First-principles data

formula; symmetry; system; method; remark; surface energy [J m-2]
(101̄2)-oriented BaSb₂O₆ surface; P3̄1m; -; r2SCAN; -; 0.88
(210)-oriented BiNbTi₂ surface; P4₂/mmc; -; LDA; -; 1.72
(010)-oriented Fe₁₃Si₂ surface; P1̄; -; r2SCAN; -; 2.22
(211)-oriented Al₃FeSc₄ surface; Im3̄m; -; r2SCAN; -; 1.60
(110)-oriented brownmillerite Al₂Ca₂O₅ surface; -; another cut; r2SCAN; may be polar; 2.32
monoclinic Cr3Se4; C2/m; (100) surface; r2SCAN; -; 0.36
CdBeSe2; Pna21; (010) surface; r²SCAN+rVV10; -; 0.50
(102)-oriented In₂SiTe surface; I4̄2d; -; r²SCAN+rVV10; -; 0.67
(010)-oriented GaAg₂Te₃ surface; Cc; -; r²SCAN+rVV10; perhaps lowered by a distortion; 0.38
(111)-oriented Mn₃Mo₃C surface; Fd3̄m; -; r2SCAN; -; 2.37
(105)-oriented Fe₂BaAs₂ surface; I4/mmm; -; r2SCAN; -; 0.75
(110)-oriented ZnHg₂MgTe₄ surface; I4̄; -; r²SCAN+rVV10; -; 0.35
La5Pt2O12; C2/m; (11-2) surface; r2SCAN; -; 0.86
BaBi3; Pm-3m; (221) surface; r²SCAN+rVV10; -; 0.51
(100)-oriented Mo₅Ge₃ surface; I4/mcm; -; PBEsol; -; 1.94
(121)-oriented Sn₂ZnMgAs₄ surface; I4̄; -; r²SCAN+rVV10; -; 0.83
(010)-oriented Mo₂Hg₂O₇ surface; P1̄; -; r2SCAN; -; 0.33
(101̄0)-oriented cinnabar-type HgSe surface; -; -; r²SCAN+rVV10; -; 0.32
(112̄)-oriented InHg₈ surface; C2/m; -; r²SCAN+rVV10; perhaps lowered by a distortion; 0.48
(100)-oriented Rh₃HfB surface; Pm3̄m; -; r2SCAN; -; 2.24
(331)-oriented SnNiMn surface; F4̄3m; -; r2SCAN; -; 1.34
(011̄5)-oriented SiTe surface; R3m; -; r²SCAN+D4; -; 0.36
Hf2NbIn; Cmcm; (010) surface; r²SCAN+rVV10; -; 2.01
(101̄2)-oriented InY₃N₂ surface; P6₃/mmc; -; r2SCAN; -; 1.24